First-principles data

- (Y, V):Hf₀.₅Zr₀.₅O₂, antipolar orthorhombic Pbca, Y/(all cations) = 9.38%, V/(all cations) = 9.38%, fully relaxed, single Hf₁₃Zr₁₃Y₃V₃O₆₄ SQS: r²SCAN (remark: not checked against measurements; the polar phase is strongly distorted) energy relative to the polar Pca21 phase 31.2 meV per formula unit
- vacancy-compensated Al-doped Hf₀.₂₅Zr₀.₇₅O₂ in the antipolar Pbca structure, 6.25% Al on cation sites, 1.56% V_O on O sites, fully relaxed, single Zr₂₃Hf₇Al₂O₆₃ SQS: PBEsol (remark: not checked against measurements) energy relative to the polar Pca21 phase 4.7 meV per formula unit
- t-phase Hf₀.₅Zr₀.₅O₂ (space group P42/nmc) with 3.12 cation% Ba and 6.25 cation% Ta, fully relaxed, single Zr₁₅Hf₁₄Ta₂BaO₆₄ SQS: r²SCAN (remark: the same calculation in r2SCAN+rVV10 missed its lab check; the tetragonal cell is distorted, and is tetragonal only on average) energy relative to the polar Pca21 phase 29.5 meV per formula unit
- monoclinic P21/c Hf₀.₅Zr₀.₅O₂ with 6.25% cation-site Ag doping and 4.69% of O sites vacant for charge compensation, fully relaxed, single Hf₁₅Zr₁₅Ag₂O₆₁ SQS: PBEsol (remark: not checked against measurements) energy relative to the polar Pca21 phase -46.7 meV per formula unit
- t-phase HfO₂ (space group P42/nmc) with 6.25 cation% Mg and 12.5 cation% Ta, fully relaxed, single Hf₂₆Ta₄Mg₂O₆₄ SQS: HSE06 on r2SCAN+rVV10 geometries (remark: the same calculation in r2SCAN+rVV10 missed its lab check; the tetragonal cell is distorted, and is tetragonal only on average) energy relative to the polar Pca21 phase 51.6 meV per formula unit
- monoclinic (P21/c) Hf0.5Zr0.5O2 with Mg on 3.12% of the cation sites and W on 3.12% of the cation sites, stress-free, one quasi-random Hf15Zr15MgWO64 cell: r2SCAN+rVV10 (remark: not checked against measurements) energy relative to the polar Pca21 phase -36.6 meV per formula unit
- t-phase ZrO₂ (space group P42/nmc) with 6.25 cation% Ge and 6.25 cation% Ti, fully relaxed, single Zr₂₈Ge₂Ti₂O₆₄ SQS: HSE06 on r2SCAN+rVV10 geometries (remark: the same calculation in r2SCAN+rVV10 missed its lab check; the polar phase is strongly distorted) energy relative to the polar Pca21 phase -8.9 meV per formula unit
- antipolar orthorhombic (Pbca) ZrO2 with Y on 12.5% of the cation sites, Ge on 6.25% of the cation sites and compensating vacancies on 3.12% of the O sites, stress-free, one quasi-random Zr26Y4Ge2O62 cell: r2SCAN+rVV10 (remark: not checked against measurements; the polar phase is strongly distorted) energy relative to the polar Pca21 phase 2.1 meV per formula unit